According to r²SCAN, monoclinic F4 K1 Rh1 (space group P2₁/c, no. 14) has a me*[010] of 2.6 m0 and a c-axis electron effective mass of 3.0 m0.
At the r2SCAN + SOC level, orthorhombic Rb2 S2 Se2 U1 (space group Immm, no. 71) shows a spin splitting of the valence band of 0.00 meV, a valence-band spin-splitting coefficient α of 0.00 eV Å, a conduction-electron spin splitting of 0.00 meV and a conduction-band spin-splitting coefficient α of 0.00 eV Å.
At the r²SCAN level, tetragonal Cu4 Ge6 Zr3 (space group I4/mmm, no. 139) shows an avg. Bader charge (Zr) of 1.53 e, an avg. Bader charge (Cu) of -0.13 e and an avg. Bader charge (Ge) of -0.68 e.
At the r²SCAN level, the 119Sn Mössbauer parameters of monoclinic Ba4 P1 Sn1 (space group C2/c, no. 15) shows a tin isomer shift referenced to SnO₂ or CaSnO₃ of 1.95 mm/s, a Sn quadrupole splitting of -0.45 mm/s, a Vzz at the Sn nucleus of 4.96 ×10²¹ V/m² and a Sn quadrupolar asymmetry parameter ηQ of 0.77.
At the r²SCAN level, orthorhombic O2 Si1 (space group Pnnm, no. 58) shows an effective hole mass along the crystallographic c axis of 2.8 m0, a mh* (∥ b) of 2.9 m0 and a hole eff. mass (a direction) of 15 m0.
At the r²SCAN level, tetragonal CsTcO₄ shows an electron density-of-states effective mass of 5.5 m0, an effective density of states at the conduction band edge at 300 K of 3.2e+20 cm^-3, an E_CB2 − E_CB1 of 0.00 eV, a mh* of 13 m0, a hole DOS mass mdh of 18 m0 and an effective density of states in the valence band at 300 K of 1.9e+21 cm^-3.
At the r2SCAN+U shifted to the HSE06 gap level, monoclinic Na3 O8 V3 (space group C2/m, no. 12) shows a n(0) of 1.97, a high-frequency dielectric constant ε∞ of 3.86, a n(589 nm) of 2.04, a zero-frequency electronic birefringence Δn(0) of 0.020, a refractive-index anisotropy at 589 nm of 0.035 and an Abbe number of 18.
According to r²SCAN, hexagonal La5 P12 Ru19 (space group P6̄2m, no. 189) has a ΔEf of -0.89 eV per atom.
According to r2SCAN+rVV10 shifted to the HSE06 gap, Rb2LiSbS4 (space group Fddd) has a direct absorption onset at α = 1 μm⁻¹ of 3.37 eV, a calculated E_onset − Eg of 0.30 eV, a direct absorption onset at α = 10 μm⁻¹ of 3.72 eV, an α_dir(589 nm) of 0.00 per μm and a maximum theoretical PV efficiency for a 0.5-micrometer-thick absorber (direct absorption only) of 1.9 %.
According to r2SCAN+U, rhombohedral Bi1 Ni2 O6 Y1 (space group R3, no. 146) has a K/μ of 2.23, a longitudinal wave velocity of 5.79 km s⁻¹, a transverse wave speed cT of 3.07 km s⁻¹, a mean sound velocity vm of 3.43 km s⁻¹, a characteristic Debye temperature Θ of 446 K and a theoretical minimum κL of 1.3 W/(m·K).
According to r2SCAN+rVV10, C8H5NO8U (space group C2/c) has a mean Bader atomic volume of nitrogen of 14.2 Å³, a mean Bader atomic volume of hydrogen of 4.5 Å³, a mean Bader atomic volume of uranium of 14.7 Å³, a mean Bader atomic volume of carbon of 8.3 Å³ and a mean Bader atomic volume of oxygen of 15.7 Å³.
At the r²SCAN level, orthorhombic Cu2 La3 Sn3 (space group Cmcm, no. 63) shows an average volume per atom of 26.0 Å³/atom.